ordered Hg₀.₆Zn₀.₄Se₀.₂Te₀.₈(11-20) surface in R3m, 8.8 Å slab by r2SCAN+D4 -> electron affinity 3.95 eV